{"compound": "ordered In₀.₅Ga₀.₅As₀.₅Sb₀.₅", "space_group": "R3m", "system": "Ga_{Sb}⁰ defect, 28-site supercell", "method": "DFT-PBEsol", "mean outward NN displacement Δr around the defect [Å]": -0.168, "maximum displacement of a host atom from its unrelaxed position [Å]": 0.176}
{"compound": "TaNbAl6", "space_group": "P4/mmm", "system": "neutral Al vacancy (next to 8 Al and 4 Nb), 32-atom cell", "method": "DFT-PBE", "mean outward NN displacement Δr around the defect [Å]": -0.026, "maximum displacement of a host atom from its unrelaxed position [Å]": 0.062}
{"compound": "TaPt3S2Se6", "space_group": "Pm", "system": "neutral Pt vacancy (next to 2 S and 4 Se), 36-atom cell", "method": "PBE+D3(BJ)", "mean outward NN displacement Δr around the defect [Å]": 0.037, "maximum displacement of a host atom from its unrelaxed position [Å]": 0.186}
{"compound": "ordered In₀.₂₅Ga₀.₇₅S", "space_group": "P3m1", "system": "Vac_{Ga}⁰ defect (site 1 of 3), 32-site supercell", "method": "PBE+D3(BJ)", "mean outward NN displacement Δr around the defect [Å]": -0.579, "maximum displacement of a host atom from its unrelaxed position [Å]": 1.204}
{"compound": "AlBN₂", "space_group": "Cm", "system": "Vac_{B}⁰ defect (site 2 of 3), 36-site supercell", "method": "PBE+D3(BJ)", "mean outward NN displacement Δr around the defect [Å]": 0.231, "maximum displacement of a host atom from its unrelaxed position [Å]": 0.318}
{"compound": "Si2GeC", "space_group": "P1", "system": "neutral C vacancy (site 2 of 3), 36-atom cell", "method": "DFT-PBEsol", "mean outward NN displacement Δr around the defect [Å]": -0.073, "maximum displacement of a host atom from its unrelaxed position [Å]": 0.413}
{"compound": "Si9C", "space_group": "R3m", "system": "neutral Si vacancy (site 3 of 9), 40-atom cell", "method": "DFT-PBEsol", "mean outward NN displacement Δr around the defect [Å]": -0.107, "maximum displacement of a host atom from its unrelaxed position [Å]": 0.465}
{"compound": "ordered AlTe₀.₂₅Se₀.₂₅S₀.₅", "space_group": "P3m1", "system": "Vac_{Al}⁰ defect (site 4 of 4), 32-site supercell", "method": "PBE+D3(BJ)", "mean outward NN displacement Δr around the defect [Å]": -0.247, "maximum displacement of a host atom from its unrelaxed position [Å]": 1.728}
{"compound": "ordered HfGe₀.₅Si₀.₅Te", "space_group": "P4̄m2", "system": "Si_{Te}⁰ defect, 24-site supercell", "method": "DFT-PBEsol", "mean outward NN displacement Δr around the defect [Å]": -0.037, "maximum displacement of a host atom from its unrelaxed position [Å]": 0.064}
{"compound": "Ca₃VCAs₂", "space_group": "P6̄m2", "system": "Va_{As}⁰ defect, 28-site supercell", "method": "DFT-PBE", "mean outward NN displacement Δr around the defect [Å]": 0.049, "maximum displacement of a host atom from its unrelaxed position [Å]": 0.168}
{"compound": "ordered In₀.₅Ga₀.₅AlO₃", "space_group": "R3", "system": "Vac_{Al}⁰ defect (site 1 of 2), 40-site supercell", "method": "DFT-r2SCAN", "mean outward NN displacement Δr around the defect [Å]": 0.260, "maximum displacement of a host atom from its unrelaxed position [Å]": 0.427}
{"compound": "MoSSe", "space_group": "Pnma", "system": "Vac_{Mo}⁰ defect, 24-site supercell", "method": "r2SCAN+D3(BJ)", "mean outward NN displacement Δr around the defect [Å]": 0.038, "maximum displacement of a host atom from its unrelaxed position [Å]": 0.535}
{"compound": "Ni₃RuSi₈", "space_group": "Pm3̄m", "system": "Vac_{Si}⁰ defect, 24-site supercell", "method": "DFT-PBE", "mean outward NN displacement Δr around the defect [Å]": -0.003, "maximum displacement of a host atom from its unrelaxed position [Å]": 0.035}
{"compound": "V₃CN₂", "space_group": "P3̄m1", "system": "Va_{V}⁰ defect (next to 6 N), 24-site supercell", "method": "DFT-PBE", "mean outward NN displacement Δr around the defect [Å]": 0.033, "maximum displacement of a host atom from its unrelaxed position [Å]": 0.111}
{"compound": "IrTe₂ (iridium ditelluride)", "space_group": "Pa3̄", "system": "Vac_{Ir}⁰ defect, 24-site supercell", "method": "DFT-PBE", "mean outward NN displacement Δr around the defect [Å]": -0.023, "maximum displacement of a host atom from its unrelaxed position [Å]": 0.089}
{"compound": "SrAu2Se4", "space_group": "I41/a", "system": "neutral Se-on-Au antisite, 28-atom cell", "method": "DFT (LDA)", "mean outward NN displacement Δr around the defect [Å]": 0.098, "maximum displacement of a host atom from its unrelaxed position [Å]": 0.118}
{"compound": "Ag (elemental silver)", "space_group": "C2/m", "system": "Vac_{Ag}⁰ defect (site 1 of 2), 27-site supercell", "method": "DFT-r2SCAN", "mean outward NN displacement Δr around the defect [Å]": -0.031, "maximum displacement of a host atom from its unrelaxed position [Å]": 0.034}
{"compound": "Cs3RbCl4", "space_group": "Cmmm", "system": "neutral Rb-on-Cs antisite (site 2 of 2), 32-atom cell", "method": "DFT-PBE", "mean outward NN displacement Δr around the defect [Å]": -0.052, "maximum displacement of a host atom from its unrelaxed position [Å]": 0.054}
{"compound": "LiMnNbO4", "space_group": "P4322", "system": "neutral Mn vacancy, 28-atom cell", "method": "DFT-PBE", "mean outward NN displacement Δr around the defect [Å]": 0.149, "maximum displacement of a host atom from its unrelaxed position [Å]": 0.566}
{"compound": "CaTaFe₄", "space_group": "F4̄3m", "system": "Vac_{Ta}⁰ defect, 24-site supercell", "method": "DFT-PBEsol", "mean outward NN displacement Δr around the defect [Å]": 0.021, "maximum displacement of a host atom from its unrelaxed position [Å]": 0.488}
{"compound": "Sb₂OTe₂", "space_group": "C2/m", "system": "Vac_{O}⁰ defect, 30-site supercell", "method": "PBE+D3(BJ)", "mean outward NN displacement Δr around the defect [Å]": 0.052, "maximum displacement of a host atom from its unrelaxed position [Å]": 0.166}
{"compound": "ordered Sn₀.₃₇₅Si₀.₁₂₅Ge₀.₅", "space_group": "Cm", "system": "Sn_{Si}⁰ defect, -0.5% biaxial epitaxial strain on (112̄0) (ordered-phase indexing), 32-atom simulation cell", "method": "DFT-PBE", "mean outward NN displacement Δr around the defect [Å]": 0.163, "maximum displacement of a host atom from its unrelaxed position [Å]": 0.206}
{"compound": "rutile hafnium dioxide", "system": "Vac_{Hf}⁰ defect, 24-site supercell", "method": "DFT-PBEsol", "mean outward NN displacement Δr around the defect [Å]": 0.214, "maximum displacement of a host atom from its unrelaxed position [Å]": 0.528}
{"compound": "Nb₃WSi₈", "space_group": "Immm", "system": "Vac_{Nb}⁰ defect (site 2 of 2), 36-site supercell", "method": "DFT-PBE", "mean outward NN displacement Δr around the defect [Å]": -0.041, "maximum displacement of a host atom from its unrelaxed position [Å]": 0.074}
{"compound": "hexagonal iron monogermanide", "system": "Vac_{Ge}⁰ defect (site 1 of 2), 36-site supercell", "method": "DFT-PBE", "mean outward NN displacement Δr around the defect [Å]": 0.010, "maximum displacement of a host atom from its unrelaxed position [Å]": 0.056}
{"compound": "alpha-Si3N4", "space_group": "P31c", "system": "neutral Si vacancy (site 2 of 2), 28-atom cell", "method": "DFT-PBE", "mean outward NN displacement Δr around the defect [Å]": 0.134, "maximum displacement of a host atom from its unrelaxed position [Å]": 0.298}
{"compound": "Ca3Sr", "space_group": "Pm-3m", "system": "neutral Sr vacancy, 32-atom cell", "method": "DFT-r2SCAN", "mean outward NN displacement Δr around the defect [Å]": -0.040, "maximum displacement of a host atom from its unrelaxed position [Å]": 0.040}
{"compound": "α-Sr2VO4", "space_group": "I4/mmm", "system": "neutral V vacancy, 35-atom cell", "method": "DFT-PBEsol", "mean outward NN displacement Δr around the defect [Å]": 0.155, "maximum displacement of a host atom from its unrelaxed position [Å]": 0.330}
{"compound": "Ga2PSb", "space_group": "P3m1", "system": "neutral Sb-on-P antisite, 36-atom cell", "method": "DFT-PBE", "mean outward NN displacement Δr around the defect [Å]": 0.200, "maximum displacement of a host atom from its unrelaxed position [Å]": 0.223}
{"compound": "cubic SrF2", "space_group": "Fm-3m", "system": "neutral Sr vacancy, 24-atom cell", "method": "DFT-r2SCAN", "mean outward NN displacement Δr around the defect [Å]": 0.158, "maximum displacement of a host atom from its unrelaxed position [Å]": 0.158}
{"compound": "Zn₃SeTe₂", "space_group": "P3m1", "system": "Vac_{Zn}⁰ defect (site 4 of 6), 36-site supercell", "method": "DFT-r2SCAN", "mean outward NN displacement Δr around the defect [Å]": -0.181, "maximum displacement of a host atom from its unrelaxed position [Å]": 0.216}
{"compound": "stannite Cu₂HgSnSe₄", "system": "Sn_{Se}⁰ defect, 32-site supercell", "method": "DFT-r2SCAN", "mean outward NN displacement Δr around the defect [Å]": 0.104, "maximum displacement of a host atom from its unrelaxed position [Å]": 0.418}